Calculated properties

Q: What does DFT (r2SCAN) give for MnCoNiGa [I-4m2]?
A: The bulk modulus is 156 GPa.

Q: What does r2SCAN+U, with Gd³⁺ and U = 5 eV give for Gd8Si4O19 [P1] (U: 5, valence: 3)?
A: The position of the highest filled 4f level by r2SCAN+U is -6.6 eV and the position of the lowest empty 4f level by r2SCAN+U is 4.9 eV.

Task: estimate the hybrid DFT (HSE06) result for BaNbF6 [C2/m].
Answer: calculated band gap 2.27 eV

Q: What does r2SCAN+rVV10 give for a (4 0 1)-oriented surface of W2TeI2 [Cmcm]?
A: The surface energy is 0.21 J/m².

Q: What does DFT (r2SCAN) give for K4Ba4Bi4HfSn3O24 [I-42m]?
A: The volume is 14.3 Å³ per atom.

Task: estimate the DFT (r2SCAN) result for a (1 1 2)-oriented surface of Ta7C6 [I4/mmm].
Answer: surface energy 2.06 J/m²

Task: estimate the r2SCAN+rVV10 result for InCrNbO7 [P-1].
Answer: calculated band gap 2.81 eV

Task: estimate the DFT (r2SCAN) result for a (1 1 0)-oriented surface of Zn2Mn3O8 [P4332].
Answer: surface energy 0.95 J/m²

Q: What does DFT (r2SCAN) give for Cs2Ca2(SO4)3 [P213]?
A: The calculated band gap is 6.52 eV.

Task: estimate the r2SCAN+rVV10 result for Cs4KAu3Cl2 [P4mm].
Answer: density 6.01 g/cm³, energy above competing phases 11 meV/atom and cohesive energy 2.92 eV/atom

Task: estimate the DFT (r2SCAN) result for Li7Ag2As3 [Cc].
Answer: energy of formation -0.61 eV per atom

Q: What does DFT (r2SCAN) give for a (0 1 0)-oriented surface of Sr5NiPd3Zn [Cmc21] (non-spin-polarized)?
A: The surface energy is 0.38 J/m².

Task: estimate the r2SCAN+U result for Mo2SiO4 [Fddd].
Answer: largest atomic moment 2.10 μB, magnetisation 0.00 T and lead of parallel spins over the best other order -471 meV per magnetic atom

Q: What does DFT (r2SCAN) give for CaSi2Se5 [Pbam]?
A: The density is 3.54 g/cm³ and the cohesive energy is 3.95 eV/atom.

Q: What does DFT (r2SCAN) give for YSb5O14 [P21]?
A: The bulk modulus is 149 GPa.

Task: estimate the r2SCAN+U result for CrWO4 [P21/c].
Answer: volume 10.7 Å³ per atom

Q: What does the study of a defect (r2SCAN+rVV10, against HSE06's band edges) give for Ag replacing Cd (Ag_Cd) in chalcopyrite CdSiP2?
A: The defect's formation energy in mid-gap, under the growth that favours it is 0.30 eV.

Task: estimate the r2SCAN+rVV10 result for Nb3Sb2Te5 [Pn-3m].
Answer: shear modulus 71 GPa and Young's modulus 173 GPa

Q: What does r2SCAN+rVV10 give for Mo3S8 [P3m1]?
A: The net moment is 0.00 μB per atom.

Task: estimate the DFT (r2SCAN) result for La3Cu5 [R-3m].
Answer: bulk modulus 53 GPa

Q: What does DFT-PBEsol give for ZrGe7O16 [C2]?
A: The calculated least direct gap is 3.66 eV.

Q: What does DFT (r2SCAN) give for RbMgBO3 [P213]?
A: The energy of formation is -2.62 eV per atom.

Q: What does DFT (r2SCAN) give for Co5Ge [C2/m]?
A: The energy of formation is 0.03 eV per atom.

Q: What does DFT (r2SCAN) give for MnSiAsSe [I4/m]?
A: The mean surface energy of the equilibrium shape is 0.34 J/m², the share of the equilibrium shape on its main form of face is 62 %, the flatness of the equilibrium shape is 1, the elongation of the equilibrium shape is 1.58, the sphericity of the equilibrium shape is 0.88 and the formation energy of a 5 nm particle is -0.195 eV per atom.

Q: What does DFT (r2SCAN) give for a (0 0 1)-oriented surface of Ba4Sr2Ti2V3O16 [I4/mmm] (remark: on (001), O next to Sr, H to O and Sr)?
A: The barrier to splitting adsorbed H2O in r2SCAN is 0.06 eV and the transition-state energy for splitting H2O in r2SCAN is -0.84 eV.

Q: What does r2SCAN+rVV10 give for a (1 1 1)-oriented surface of Rh2ZnIn [Fm-3m]?
A: The surface energy is 2.40 J/m².

Task: estimate the DFT (r2SCAN) result for a (0001)-oriented surface of Mg6PtHf5I36 [P321].
Answer: surface energy 0.03 J/m²

Task: estimate the r2SCAN+rVV10 result for a (0 0 1)-oriented surface of CsLiCdSe2 [I-4m2] (remark: may be polar).
Answer: surface energy 0.94 J/m²

Task: estimate the r2SCAN+D4 result for GeH2TeO6 [P1].
Answer: volume 10.3 Å³ per atom

Q: What does DFT (r2SCAN) give for Li3CuO2 [P42/mcm]?
A: The bulk modulus is 91 GPa.

Q: What does r2SCAN+rVV10 give for C3H10PO3N [P21]?
A: The depth of the self-trapped hole's level is 2.56 eV and the hole self-trapping energy is 1.05 eV.

Task: estimate the DFT (r2SCAN) result for the (010) surface of CuAlGe2N4 [Pc].
Answer: ionization potential 4.83 eV